Simulation summary

Compound, Space group, Case, Method, Result
Pt2TiO6, C2/m, temperature: 300, "Boltzmann equation in PET-MAD, on a structure that the potential relaxed and DFT didn't", "average lattice thermal conductivity at room temperature from the Boltzmann transport equation with a machine-learned potential 28.83 W/m-K; phonon thermal conductivity in the direction of highest conductivity at room temperature from Boltzmann transport calculations with an ML potential 53.32 W/m-K; lattice thermal conductivity along the least conductive direction at room temperature (BTE, machine-learned potential) 14.01 W/m-K; max/min LTC anisotropy at room temperature (MLIP-BTE) 3.80; orientation-averaged phonon thermal conductivity at room temperature excluding phonon-isotope scattering (BTE with MLIP force constants) 29.04 W/m-K; MLIP-BTE average phonon linewidth normalized by frequency at room temperature 1.77 %"
Pt2HfO6, P-31m, temperature: 300, "Boltzmann equation in PET-MAD, on a structure that the potential relaxed and DFT didn't", "average lattice thermal conductivity at room temperature from the Boltzmann transport equation with a machine-learned potential 28.66 W/m-K; phonon thermal conductivity in the direction of highest conductivity at room temperature from Boltzmann transport calculations with an ML potential 32.38 W/m-K; lattice thermal conductivity along the least conductive direction at room temperature (BTE, machine-learned potential) 21.22 W/m-K; max/min LTC anisotropy at room temperature (MLIP-BTE) 1.53; orientation-averaged phonon thermal conductivity at room temperature excluding phonon-isotope scattering (BTE with MLIP force constants) 28.90 W/m-K; MLIP-BTE average phonon linewidth normalized by frequency at room temperature 0.60 %"
CuPt3BS5, P222_1, temperature: 300, "Boltzmann equation in PET-MAD, on a structure that the potential relaxed and DFT didn't", "average lattice thermal conductivity at room temperature from the Boltzmann transport equation with a machine-learned potential 16.78 W/m-K; orientation-averaged phonon thermal conductivity at room temperature excluding phonon-isotope scattering (BTE with MLIP force constants) 17.36 W/m-K; MLIP-BTE average phonon linewidth normalized by frequency at room temperature 0.83 %; MLIP-BTE fraction of phonon thermal conductivity arising from intermode tunneling at room temperature 1.86 %; fractional four-phonon scattering rate Γ4/Γ_tot of heat-carrying phonons at room temperature from the Boltzmann transport equation (BTE) using an ML interatomic potential 8.0 %; phonon mean free path at 50% cumulative lattice thermal conductivity at room temperature (BTE, machine-learning potential) 151.2 nm"
CeHf7O16, P1, temperature: 300, "Boltzmann equation in PET-OMat, on a structure that the potential relaxed and DFT didn't", "average lattice thermal conductivity at room temperature from the Boltzmann transport equation with a machine-learned potential 4.20 W/m-K; phonon thermal conductivity in the direction of highest conductivity at room temperature from Boltzmann transport calculations with an ML potential 4.90 W/m-K; lattice thermal conductivity along the least conductive direction at room temperature (BTE, machine-learned potential) 3.32 W/m-K; max/min LTC anisotropy at room temperature (MLIP-BTE) 1.48; orientation-averaged phonon thermal conductivity at room temperature excluding phonon-isotope scattering (BTE with MLIP force constants) 4.21 W/m-K; MLIP-BTE average phonon linewidth normalized by frequency at room temperature 2.28 %"
AgSrLaTe3, Pnma, temperature: 300, "Boltzmann equation in PET-MAD, on a structure that the potential relaxed and DFT didn't", "average lattice thermal conductivity at room temperature from the Boltzmann transport equation with a machine-learned potential 0.91 W/m-K; phonon thermal conductivity in the direction of highest conductivity at room temperature from Boltzmann transport calculations with an ML potential 1.33 W/m-K; lattice thermal conductivity along the least conductive direction at room temperature (BTE, machine-learned potential) 0.64 W/m-K; max/min LTC anisotropy at room temperature (MLIP-BTE) 2.09; orientation-averaged phonon thermal conductivity at room temperature excluding phonon-isotope scattering (BTE with MLIP force constants) 0.91 W/m-K; MLIP-BTE average phonon linewidth normalized by frequency at room temperature 2.29 %"
Mg2MnSiO6, R3, temperature: 300, "Boltzmann equation in PET-OMat, on a structure that the potential relaxed and DFT didn't", "average lattice thermal conductivity at room temperature from the Boltzmann transport equation with a machine-learned potential 16.20 W/m-K; phonon thermal conductivity in the direction of highest conductivity at room temperature from Boltzmann transport calculations with an ML potential 17.84 W/m-K; lattice thermal conductivity along the least conductive direction at room temperature (BTE, machine-learned potential) 12.93 W/m-K; max/min LTC anisotropy at room temperature (MLIP-BTE) 1.38; orientation-averaged phonon thermal conductivity at room temperature excluding phonon-isotope scattering (BTE with MLIP force constants) 16.41 W/m-K; MLIP-BTE average phonon linewidth normalized by frequency at room temperature 1.02 %"
CaScHf4Pt4Cu2Sn5Sb, P3m1, temperature: 300, "Boltzmann equation in PET-MAD, on a structure that the potential relaxed and DFT didn't", "average lattice thermal conductivity at room temperature from the Boltzmann transport equation with a machine-learned potential 4.36 W/m-K; phonon thermal conductivity in the direction of highest conductivity at room temperature from Boltzmann transport calculations with an ML potential 5.50 W/m-K; lattice thermal conductivity along the least conductive direction at room temperature (BTE, machine-learned potential) 2.07 W/m-K; max/min LTC anisotropy at room temperature (MLIP-BTE) 2.65; orientation-averaged phonon thermal conductivity at room temperature excluding phonon-isotope scattering (BTE with MLIP force constants) 4.39 W/m-K; MLIP-BTE average phonon linewidth normalized by frequency at room temperature 0.83 %"
Na6SrBi2Mg2HgO12, P2, temperature: 300, "Boltzmann equation in PET-MAD, on a structure that the potential relaxed and DFT didn't", "average lattice thermal conductivity at room temperature from the Boltzmann transport equation with a machine-learned potential 1.46 W/m-K; phonon thermal conductivity in the direction of highest conductivity at room temperature from Boltzmann transport calculations with an ML potential 1.69 W/m-K; lattice thermal conductivity along the least conductive direction at room temperature (BTE, machine-learned potential) 1.31 W/m-K; max/min LTC anisotropy at room temperature (MLIP-BTE) 1.30; orientation-averaged phonon thermal conductivity at room temperature excluding phonon-isotope scattering (BTE with MLIP force constants) 1.46 W/m-K; MLIP-BTE average phonon linewidth normalized by frequency at room temperature 4.40 %"